Simulation summary

formula; symmetry; functional; result
HgCd₇Te₈; F4̄3m, No. 216; r2SCAN+rVV10 and r2SCAN; "highest longitudinal piezoelectric constant e 0.11 C m⁻²; maximum longitudinal piezoelectric coefficient d33* 2.7 pC/N; maximum shear piezoelectric response d_shear 4.7 pC/N; magnitude of the hydrostatic piezoelectric coefficient dh 0.0 pC/N; effective g33 along the optimum direction 26.3 mV m/N; maximum thickness-mode electromechanical coupling coefficient k_t² 0.2 %"
BeSiSb₂; I4̄2d, No. 122; r2SCAN+rVV10 and r2SCAN; "highest longitudinal piezoelectric constant e 0.10 C m⁻²; maximum longitudinal piezoelectric coefficient d33* 0.9 pC/N; maximum shear piezoelectric response d_shear 1.6 pC/N; magnitude of the hydrostatic piezoelectric coefficient dh 0.0 pC/N; effective g33 along the optimum direction 8.2 mV m/N; maximum thickness-mode electromechanical coupling coefficient k_t² 0.1 %"
chalcopyrite magnesium germanium diarsenide; -; r²SCAN; "highest longitudinal piezoelectric constant e 0.07 C m⁻²; maximum longitudinal piezoelectric coefficient d33* 0.9 pC/N; maximum shear piezoelectric response d_shear 1.8 pC/N; magnitude of the hydrostatic piezoelectric coefficient dh 0.0 pC/N; effective g33 along the optimum direction 8.3 mV m/N; maximum thickness-mode electromechanical coupling coefficient k_t² 0.0 %"
LaCoSeO₆; P312, No. 149; r2SCAN+U; "highest longitudinal piezoelectric constant e 0.26 C m⁻²; maximum longitudinal piezoelectric coefficient d33* 2.6 pC/N; maximum shear piezoelectric response d_shear 6.2 pC/N; magnitude of the hydrostatic piezoelectric coefficient dh 0.0 pC/N; effective g33 along the optimum direction 19.3 mV m/N; maximum thickness-mode electromechanical coupling coefficient k_t² 0.2 %"
wurtzite BeS; P63mc; r²SCAN; "highest longitudinal piezoelectric constant e 0.31 C m⁻²; maximum longitudinal piezoelectric coefficient d33* 1.6 pC/N; maximum shear piezoelectric response d_shear 2.0 pC/N; magnitude of the hydrostatic piezoelectric coefficient dh 0.4 pC/N; effective g33 along the optimum direction 23.8 mV m/N; maximum thickness-mode electromechanical coupling coefficient k_t² 0.7 %"
La₂Bi₂Ti₃O₁₂; Fmm2, No. 42; r²SCAN; "highest longitudinal piezoelectric constant e 5.63 C m⁻²; maximum longitudinal piezoelectric coefficient d33* 28.6 pC/N; magnitude of the hydrostatic piezoelectric coefficient dh 26.0 pC/N; effective g33 along the optimum direction 20.0 mV m/N; maximum thickness-mode electromechanical coupling coefficient k_t² 10.4 %"
Hg₃AsSe₄I; P6₃mc, No. 186; r2SCAN+rVV10 and r2SCAN; "highest longitudinal piezoelectric constant e 0.17 C m⁻²; maximum longitudinal piezoelectric coefficient d33* 9.5 pC/N; maximum shear piezoelectric response d_shear 10.1 pC/N; magnitude of the hydrostatic piezoelectric coefficient dh 5.7 pC/N; effective g33 along the optimum direction 97.6 mV m/N; maximum thickness-mode electromechanical coupling coefficient k_t² 1.2 %"
Sr₂Ga₂SiO₇; P2₁, No. 4; r²SCAN; "highest longitudinal piezoelectric constant e 0.14 C m⁻²; maximum longitudinal piezoelectric coefficient d33* 1.6 pC/N; maximum shear piezoelectric response d_shear 4.9 pC/N; magnitude of the hydrostatic piezoelectric coefficient dh 0.5 pC/N; effective g33 along the optimum direction 21.5 mV m/N; maximum thickness-mode electromechanical coupling coefficient k_t² 0.2 %"
Sr₂GeS₄; Ama2, No. 40; r2SCAN+rVV10 and r2SCAN; "highest longitudinal piezoelectric constant e 0.55 C m⁻²; maximum longitudinal piezoelectric coefficient d33* 14.8 pC/N; maximum shear piezoelectric response d_shear 30.6 pC/N; magnitude of the hydrostatic piezoelectric coefficient dh 1.1 pC/N; effective g33 along the optimum direction 139 mV m/N; maximum thickness-mode electromechanical coupling coefficient k_t² 4.7 %"
Ag2In2SeS3; C2; r2SCAN+rVV10 and r2SCAN; "highest longitudinal piezoelectric constant e 0.41 C m⁻²; maximum longitudinal piezoelectric coefficient d33* 10.8 pC/N; maximum shear piezoelectric response d_shear 23.8 pC/N; magnitude of the hydrostatic piezoelectric coefficient dh 0.3 pC/N; effective g33 along the optimum direction 113 mV m/N; maximum thickness-mode electromechanical coupling coefficient k_t² 2.1 %"
Ba2LaAlS5; Cmc21; r2SCAN+rVV10 and r2SCAN; "highest longitudinal piezoelectric constant e 0.12 C m⁻²; maximum longitudinal piezoelectric coefficient d33* 4.3 pC/N; maximum shear piezoelectric response d_shear 9.4 pC/N; magnitude of the hydrostatic piezoelectric coefficient dh 1.6 pC/N; effective g33 along the optimum direction 44.1 mV m/N; maximum thickness-mode electromechanical coupling coefficient k_t² 0.2 %"
Mg₄MnTe₄S; I4̄, No. 82; r2SCAN+rVV10 and HSE06; "highest longitudinal piezoelectric constant e 0.18 C m⁻²; maximum longitudinal piezoelectric coefficient d33* 4.5 pC/N; maximum shear piezoelectric response d_shear 7.9 pC/N; magnitude of the hydrostatic piezoelectric coefficient dh 0.0 pC/N; effective g33 along the optimum direction 68.3 mV m/N; maximum thickness-mode electromechanical coupling coefficient k_t² 0.7 %"
Er₃GaS₆; Cmc2₁, No. 36; r²SCAN; "highest longitudinal piezoelectric constant e 0.14 C m⁻²; maximum longitudinal piezoelectric coefficient d33* 1.6 pC/N; maximum shear piezoelectric response d_shear 2.8 pC/N; magnitude of the hydrostatic piezoelectric coefficient dh 0.9 pC/N; effective g33 along the optimum direction 13.9 mV m/N; maximum thickness-mode electromechanical coupling coefficient k_t² 0.1 %"
MgCd2Se3; Imm2; r2SCAN+rVV10 and r2SCAN; "highest longitudinal piezoelectric constant e 0.27 C m⁻²; maximum longitudinal piezoelectric coefficient d33* 5.9 pC/N; maximum shear piezoelectric response d_shear 10.4 pC/N; magnitude of the hydrostatic piezoelectric coefficient dh 0.1 pC/N; effective g33 along the optimum direction 76.8 mV m/N; maximum thickness-mode electromechanical coupling coefficient k_t² 1.1 %"
Bi₄FeAl₇O₁₈; P2, No. 3; r2SCAN+U and HSE06; "highest longitudinal piezoelectric constant e 0.07 C m⁻²; maximum longitudinal piezoelectric coefficient d33* 0.4 pC/N; maximum shear piezoelectric response d_shear 0.8 pC/N; magnitude of the hydrostatic piezoelectric coefficient dh 0.4 pC/N; effective g33 along the optimum direction 3.5 mV m/N; maximum thickness-mode electromechanical coupling coefficient k_t² 0.0 %"
NiAlW₂O₈; P1, No. 1; r2SCAN+U and HSE06; "highest longitudinal piezoelectric constant e 1.09 C m⁻²; maximum longitudinal piezoelectric coefficient d33* 5.1 pC/N; maximum shear piezoelectric response d_shear 9.9 pC/N; magnitude of the hydrostatic piezoelectric coefficient dh 2.1 pC/N; effective g33 along the optimum direction 39.8 mV m/N; maximum thickness-mode electromechanical coupling coefficient k_t² 3.1 %"
Hf₃Ni₄Bi₂Sb₂; I4̄2m, No. 121; r²SCAN; "highest longitudinal piezoelectric constant e 0.05 C m⁻²; maximum longitudinal piezoelectric coefficient d33* 0.4 pC/N; maximum shear piezoelectric response d_shear 1.1 pC/N; magnitude of the hydrostatic piezoelectric coefficient dh 0.0 pC/N; effective g33 along the optimum direction 2.1 mV m/N; maximum thickness-mode electromechanical coupling coefficient k_t² 0.0 %"
Lu₁₅YO₂₄; C2, No. 5; r²SCAN; "highest longitudinal piezoelectric constant e 0.03 C m⁻²; maximum longitudinal piezoelectric coefficient d33* 0.1 pC/N; maximum shear piezoelectric response d_shear 0.3 pC/N; magnitude of the hydrostatic piezoelectric coefficient dh 0.1 pC/N; effective g33 along the optimum direction 1.3 mV m/N; maximum thickness-mode electromechanical coupling coefficient k_t² 0.0 %"
BiGeF5; P1; r²SCAN; "highest longitudinal piezoelectric constant e 1.56 C m⁻²; effective g33 along the optimum direction 511 mV m/N; maximum thickness-mode electromechanical coupling coefficient k_t² 44.8 %; largest squared electromechanical coupling factor for thickness-shear vibration 26.6 %; largest effective transverse piezoelectric coefficient of a clamped film 1.06 C m⁻²"
NiMnCr₂O₆; R3, No. 146; r2SCAN+U and HSE06; "highest longitudinal piezoelectric constant e 0.31 C m⁻²; maximum longitudinal piezoelectric coefficient d33* 1.3 pC/N; maximum shear piezoelectric response d_shear 2.5 pC/N; magnitude of the hydrostatic piezoelectric coefficient dh 0.1 pC/N; effective g33 along the optimum direction 12.8 mV m/N; maximum thickness-mode electromechanical coupling coefficient k_t² 0.2 %"
Ba2NbF8; Cm; r2SCAN and HSE06; "highest longitudinal piezoelectric constant e 0.30 C m⁻²; maximum longitudinal piezoelectric coefficient d33* 3.5 pC/N; maximum shear piezoelectric response d_shear 5.7 pC/N; magnitude of the hydrostatic piezoelectric coefficient dh 3.5 pC/N; effective g33 along the optimum direction 45.3 mV m/N; maximum thickness-mode electromechanical coupling coefficient k_t² 0.9 %"
Zn₂SnSiN₄; Pmn2₁, No. 31; r²SCAN; "highest longitudinal piezoelectric constant e 0.88 C m⁻²; maximum longitudinal piezoelectric coefficient d33* 3.5 pC/N; maximum shear piezoelectric response d_shear 5.4 pC/N; magnitude of the hydrostatic piezoelectric coefficient dh 0.4 pC/N; effective g33 along the optimum direction 33.5 mV m/N; maximum thickness-mode electromechanical coupling coefficient k_t² 2.1 %"
MgMnTeO₆; P312, No. 149; r2SCAN+U and HSE06; "highest longitudinal piezoelectric constant e 0.18 C m⁻²; maximum longitudinal piezoelectric coefficient d33* 1.0 pC/N; maximum shear piezoelectric response d_shear 3.2 pC/N; magnitude of the hydrostatic piezoelectric coefficient dh 0.0 pC/N; effective g33 along the optimum direction 8.8 mV m/N; maximum thickness-mode electromechanical coupling coefficient k_t² 0.1 %"
WMoTeSe₃; P6̄m2, No. 187; r2SCAN+rVV10 and r2SCAN; "highest longitudinal piezoelectric constant e 0.13 C m⁻²; maximum longitudinal piezoelectric coefficient d33* 0.9 pC/N; maximum shear piezoelectric response d_shear 1.9 pC/N; magnitude of the hydrostatic piezoelectric coefficient dh 0.0 pC/N; effective g33 along the optimum direction 6.1 mV m/N; maximum thickness-mode electromechanical coupling coefficient k_t² 0.1 %"